Formula & Space group & System & Method & Cubic force at classical thermal amplitudes (% of harmonic) & Percentage contribution of four-phonon processes to the scattering of heat-carrying phonons & Percentage contribution of tunneling to thermal conductivity \\
\hline
CaSc2TiO6 & No. 146 & calculated at 300 K & r2SCAN & 14 & 4 & 8 \\
Na2Cu2Si4O11 & P-1 & at 300 K & r2SCAN & 14 & 21 & 19 \\
Sr2MnHfO6 & No. 12 & calculated at 600 K & r2SCAN+U & 19 & 25 & 27 \\
GaAlSb2 & No. 115 & calculated at 600 K & r2SCAN+rVV10 & 23 & 34 & 0.00 \\
GaSi23 & No. 223 & calculated at 300 K & r2SCAN & 17 & 25 & 11 \\
Cd2Sn2Sb3As & C2 & at 300 K & r2SCAN+rVV10 & 20 & 19 & 2 \\
Pr2NiO4 & P42/ncm & at 300 K & r2SCAN+U & 15 & 9 & 19 \\
Cu2Sb-type MnAlGe & - & calculated at 600 K & r2SCAN & 23 & 9 & 4 \\